First-principles data

Ni(H3PO4)2(H2PO4)2 in P-1 was studied in r2SCAN+U+rVV10, where its Weiss temperature θW equals 1.0 K.
Within r2SCAN+rVV10, Ra2H2S in P-3m1 is found to have a formation energy per atom of -1.22 eV atom⁻¹.
Na2CeMgTe4 in P2/m was studied in r2SCAN+rVV10, where its hole effective mass at 8° from the normal to the bc plane equals 0.95 m_0, its valence-band hole effective mass at an angle of 8° to c equals 2.4 m_0 and its b-axis hole mass mh,b equals 2.6 m_0.
Within r2SCAN+U, Fe2ZrF8 in C2/m is found to have an average spin moment per Fe atom including induced moments of 4 μ_B.
Within r2SCAN+U shifted to the HSE06 gap, NaTi2Cl6 in C2/m is found to have a calculated absorption onset relative to the band gap of 0.00 eV, a direct absorption edge (α = 10 μm⁻¹) of 1.04 eV and a direct absorption coefficient at 589 nm of 0.082 per μm.
Ag3Zn4Al4 in P-1 was studied in r²SCAN, where its stiffness coefficient c45 equals -3.7 GPa, its stiffness coefficient c46 equals 0.3 GPa and its stiffness coefficient c56 equals 7.6 GPa.
SrTl in Pm-3m was studied in r²SCAN, where its stiffness coefficient c11 equals 45.6 GPa, its stiffness coefficient c12 equals 22.5 GPa and its stiffness coefficient c44 equals 26.7 GPa.
Within HSE06, C18H20N2NiO4 in P-1 is found to have a calculated bandgap energy of 3.18 eV.
Within r²SCAN, La2Ir2Ge2C in C2/m is found to have a shortest Ir–C bond length of 1.88 angstrom, a shortest Ir–Ge bond length of 2.50 angstrom and a shortest La–C bond length of 2.80 angstrom.
Ba4NiO6 in R-3c was studied in r2SCAN+U, where its ab-plane effective electron mass equals 5.2 m_0 and its electron effective mass me* along the c direction equals 4.9 m_0.
Ti2Ta5Nb5 in C2/m was studied in r²SCAN, where its density of states at the Fermi level equals 1.42 per eV per atom.
Within r2SCAN with spin–orbit coupling, CaSn2O5 in P-1 is found to have a valence-band spin splitting of 0.00 meV, a VB spin-splitting coefficient α of 0.00 eV Å, a spin splitting of the conduction band of 0.00 meV and a SOC-induced spin-splitting parameter α (conduction band) of 0.00 eV Å.
La2CCl in R-3m was studied in r²SCAN, where its lightness in the CIE L*a*b* color space equals 52, its CIE 1976 a* coordinate equals 6, its CIE b* equals -2 and its colour coordinate C* (CIELAB) equals 6.
SrAgAl2Si in Imm2 was studied in r²SCAN, where its Fermi-level DOS projected onto Sr 4d orbitals (per eV per Sr atom) equals 0.30, its Fermi-level DOS projected onto Ag 4d orbitals (per eV per Ag atom) equals 0.053, its Fermi-level DOS projected onto Al 3p orbitals (per eV per Al atom) equals 0.20 and its Fermi-level DOS projected onto Si 3p orbitals (per eV per Si atom) equals 0.18.
DyWO4Br in P-1 was studied in r²SCAN, where its electron effective mass for density of states calculations equals 1.6 m_0, its conduction-band effective DOS at 300 K equals 5.1e+19 cm^-3, its energy separation to the next conduction band equals 0.17 eV, its mh* equals 1.2 m_0, its hole DOS mass mdh equals 5.7 m_0 and its effective density of states for holes at T = 300 K equals 3.5e+20 cm^-3.
NiUCl6 in C2/m was studied in r2SCAN+U+rVV10, where its energy above the convex hull equals 79 meV atom⁻¹, its volumetric mass density equals 4.19 g/cm³ and its DFT+SOC formation energy equals -1.634 eV atom⁻¹.